tetrataenite (NiFe), (110) face, 8.7 Å film by LDA -> magnetic moment 1.63 μB/atom